Simulation summary

formula & space group & case & theory & remark & result \\
\hline
β-Si3N4(0001) with 6.0 OH and 6.0 NH per nm², carrying the product of O-H* + MoOF4 → O-MoOF3* + HF & - & H2 adsorbed, 1.50 nm² cell & r2SCAN+rVV10 & not checked against measurements; the precursor's own reaction is doubtful; the slab has a lower form & molecular adsorption energy (negative if bound) -0.10 eV \\
gas-phase dissociative electron attachment e⁻ + ZnMe(NMe2) → ZnMe + NMe2⁻ & - & - & CCSD(T)//ωB97X-D3(BJ) & not checked against measurements & thermochemical threshold energy at 0 K 2.68 eV \\
a free-standing (011) film of 8 cation layers cut from polar orthorhombic (Pca21) Hf0.5Zr0.5O2 & - & polar axis c, Hf and Zr in alternate planes, with 1 × (F⁻ added on the positive face and H⁺ added on the negative face) per 37 Å² cell & r2SCAN+rVV10 & not checked against measurements & mean bond length in cation layer 1 (counted from the polarization's positive face) 2.075 Å; mean bond length in cation layer 2 (counted from the polarization's positive face) 2.134 Å; mean bond length in cation layer 3 (counted from the polarization's positive face) 2.143 Å; mean bond length in cation layer 4 (counted from the polarization's positive face) 2.140 Å; mean bond length in cation layer 5 (counted from the polarization's positive face) 2.138 Å; mean bond length in cation layer 6 (counted from the polarization's positive face) 2.137 Å \\
dried non-crystalline SiO$_{2}$ featuring exposed, strained Si sites and free OH groups at an areal density of 1.4 nm⁻² & - & MoCl5 adsorbed on a full inhibitor layer of aniline (bound by aniline → C6H6N* + H*; 1.4 per nm²), A = 1.45 nm² per cell & transition-state theory on r2SCAN+rVV10 & not checked against measurements; one patch of a glass that a learned potential made; the slab has a lower form; with estimated vibrations & Arrhenius activation energy of molecular desorption (400 °C) 1.07 eV; log10 of the prefactor of molecular desorption in s⁻¹ (400 °C) 17.8; log10 of the rate constant of molecular desorption in s⁻¹ (250 °C) 7.5; log10 of the rate constant of molecular desorption in s⁻¹ (400 °C) 9.8; log10 of the rate constant of molecular desorption in s⁻¹ (550 °C) 11.3 \\
aqueous cleavage of the Si-N bond of Si(SiH3)(NH2)2-NHSiH3 (a cluster model of silicon-rich nitride) by HF2⁻ & - & microsolvated by 3 extra waters, 1 mol/L etchant, associative route & ωB97M-V/SMD//B3LYP-D4 & this method missed its lab check; probably overstates the barrier, as another protonated group would leave first; ωB97M-V's Si-N barriers are far below those from measured etch rates & gas-phase electronic part of the Gibbs energy barrier at 25 °C 32.7 kJ/mol; continuum solvation part of the Gibbs energy barrier at 25 °C 33.8 kJ/mol; zero-point part of the Gibbs energy barrier at 25 °C -4.8 kJ/mol; thermal enthalpy part of the Gibbs energy barrier at 25 °C -4.5 kJ/mol; entropic (-TΔS) part of the Gibbs energy barrier at 25 °C 10.6 kJ/mol \\
Mo & Im-3m & Ar at a substitutional site & LAK + defect scattering theory & - & residual resistivity in the dilute limit 10.4 μΩ cm per at.% \\
low-density amorphous InGaZnO$_{4}$ (5.24 g/cm³) & - & O atom (bonded to 1 In and 2 Ga at 1.87 to 2.20 Å), defect-free, melt-quenched sample 8 & r2SCAN with semicore states & such values missed their lab check; a learned potential made the glass & quadrupole coupling C_Q of ¹⁷O 6.37 MHz \\
ZB GaAs & - & vacant As site, spin state with total moment 0 μB for defect charge +1 and 1 μB for defect charge 0 & HSE06 + one-dimensional multiphonon theory & one charge is never the lowest (negative U); such values missed their lab check badly, and real capture can be far faster & direct multiphonon capture cross-section at 150 K (hole capture at charge 0) 2.6e-23 cm²; direct multiphonon capture cross-section at 450 K (hole capture at charge 0) 2.2e-19 cm²; direct multiphonon capture coefficient at 300 K (hole capture at charge 0) 1.1e-13 cm³/s; activation energy of the capture cross-section near 300 K (hole capture at charge 0) 0.22 eV \\
an isolated pair of neutral Sr and I atoms & - & lowest electronic state found, relative to the separate atoms & scalar-relativistic ωB97M-V & not checked against measurements & interaction energy (2.4 Å apart) -1.057 eV; interaction energy (2.6 Å apart) -2.371 eV \\
hydrogen-terminated germanium (111) with one Ge-H bond per top-layer atom & - & etch step (*Ge)3GeF + HF(g) + H2O(g) → (*Ge)2GeF2 + *GeH + H2O(g) (HF breaking the Ge-Ge back bond, with H2O as the proton's relay), simulation cell of 1.25 nm² & r2SCAN+rVV10 & - & zero-point correction to the activation barrier (from the adsorbed state) -0.12 eV; zero-point correction to the transition-state energy (relative to the separated reactants) 0.04 eV; zero-point correction to the co-adsorption energy of both molecules before reaction 0.16 eV; zero-point correction to the reaction energy (from the separated reactants to the separated products) 0.01 eV \\
monoclinic HfO2 & P21/c & Al on Hf's site, charge +1, spin 1, about C1 symmetry, nucleus: O with 3 Hf at 2.03 to 2.18 Å, 2.71 Å from the atom with the most spin & HSE06 & a lower, rearranged state exists & isotropic ¹⁷O hyperfine coupling a -5.64 MHz; axial ¹⁷O hyperfine coupling b (A∥ = a + 2b) -4.41 MHz; net spin on the atom (in its Voronoi cell) 0.052 electrons; net s spin on the atom (in its PAW sphere) 0.002 electrons; net p spin on the atom (in its PAW sphere) 0.048 electrons \\
gas-phase dissociation IrMeF3 → IrF3 + CH3 & - & - & ωB97M-V//ωB97X-D3(BJ) & not checked against measurements; a ground state's spin is unsure & bond dissociation energy at 0 K 2.09 eV \\
Yb-doped polar orthorhombic HfO$_{2}$ (Pca2₁) with Yb on 6.25% of cation sites and charge-compensating vacancies on 1.56% of O sites & - & stress-free, single Hf$_{30}$Yb$_{2}$O$_{63}$ special quasirandom structure, lowest-barrier path found without constraints for polarization reversal in 32 formula units & HSE06 on r2SCAN+rVV10 geometries & not checked against measurements & switching barrier 62.6 meV per formula unit \\
transfer of one oxygen atom from O$_{3}$* to the surface, leaving O$_{2}$*, on Ru(0001) initially covered with 1.9 Cp rings/nm² & - & in-plane cell area 1.59 nm² & harmonic transition-state theory on r2SCAN+rVV10//rev-vdW-DF2 & the same calculation in rev-vdW-DF2 missed its lab check on clean surfaces' barriers; an adsorbed state may be short-lived; no saddle, as the path falls straight to the products; may be too fast, as any rise to the separated fragments isn't counted; a reactant or product has no intact minimum & log10 of the backward rate constant in s⁻¹ (300 °C, per site at unit coverages) -14.2 \\
polar o-phase (Pca21) ZrO$_{2}$ (001) film with 6 layers of metal ions and vacuum on both sides & - & in-plane lattice biaxially strained by +3%, c is the polar axis, negative face decorated with H⁺ and positive face with OH⁻, each at 1 per 28 Å² & r2SCAN+rVV10 & not checked against measurements & spacing between cation layers 1 and 2 (counted from the polarization's positive face) 2.361 Å; spacing between cation layers 2 and 3 (counted from the polarization's positive face) 2.462 Å; spacing between cation layers 3 and 4 (counted from the polarization's positive face) 2.467 Å; spacing between cation layers 4 and 5 (counted from the polarization's positive face) 2.536 Å; spacing between cation layers 5 and 6 (counted from the polarization's positive face) 2.439 Å \\
aqueous conversion of [Cr(C2H4O7P2)(H2O)4]⁻ (octahedral, quartet, ligand bound by 2 phosphoryl O, protonated at alcohol O) to [Cr(C2H5O7P2)(OH)(H2O)3]⁻ (octahedral, quartet, ligand bound by 2 phosphoryl O, protonated at alcohol O and phosphoryl O) & - & balanced by liquid water; ligand, in any protonation state: 1-hydroxyethane-1,1-diphosphonate & r2SCAN-D4/SMD//B3LYP-D4 with no outer waters & not checked against measurements & standard Gibbs energy change at 25 °C -4.3 kJ/mol \\